First-principles data

SnZr2Sc (space group Cmcm, orthorhombic) by DFT (r2SCAN) -> small-sphere absorption in water over the 400–700 nm range 16 μm²/μm³, small-sphere absorption in water over the 700–1350 nm range 5.0 μm²/μm³